Computed values

With MS-PBEl, we obtain for ordered In₀.₇₅Al₀.₂₅P(112̄0) in R3̄m, no. 166 (7.6 Å thick film) a work function of 4.97 eV.
With PBEsol, we obtain for PdTi₂Ge₂(100) in P4/mbm, no. 127 (6.4 Å thick film) a work function of 3.84 eV.
Calculations on AgCu₄(110) in P4/mmm, no. 123 (7.6 Å thick film) with r²SCAN+SOC yield a work function of 4.49 eV.
With r²SCAN, we obtain for the (010) surface of Mo3CoNi2Si3 in Imm2 (4.0 Å film) a work function of 4.73 eV.
With r²SCAN+rVV10, we obtain for Sr₈Ca(110) in I4/mmm, no. 139 (17.6 Å thick film) a work function of 2.62 eV.
Calculations on the (0001) surface of Ti2TaMo2 in R-3m (4.6 Å film) with HISS+SOC yield a work function of 3.58 eV.
With TASK, we obtain for TaNbWRu(110) in F4̄3m, no. 216 (4.5 Å thick film) a work function of 4.05 eV.
With WC, we obtain for Ta₂AuAl(110) in P4mm, no. 99 (4.0 Å thick film) a work function of 4.30 eV.
With LDA, we obtain for Ir₂Ni(001) in Pnma, no. 62 (3.9 Å thick film) a work function of 4.83 eV.
With r²SCAN, we obtain for Fe₄Co₃(0001) in R3̄m, no. 166 (17.0 Å thick film) a work function of 3.98 eV.
Calculations on a sheet of Pd₂Te₂SeS in P3m1, no. 156 (1L) with HSE06+D3(BJ) (remark: doubtful) yield a work function of 6.16 eV.
With HISS, we obtain for the (100) surface of FePd2Cu in I4/mmm (9.7 Å film) a work function of 4.60 eV.
Calculations on platinum monoboride(101̄0) in P3̄m1, no. 164 (10.6 Å thick film) with r²SCAN yield a work function of 5.41 eV.
With PBEsol, we obtain for a (010) film of BaRh₂In₅ (with a thickness of about 8 Å, orientation given in the ordered crystal's own axes) a work function of 3.67 eV.
With r²SCAN, we obtain for TaNb₆Mo₂(100) in C2/m, no. 12 (9.7 Å thick film) a work function of 3.77 eV.
With r²SCAN, we obtain for TaW₄Mo₄(100) in I4/mmm, no. 139 (4.7 Å thick film) a work function of 3.92 eV.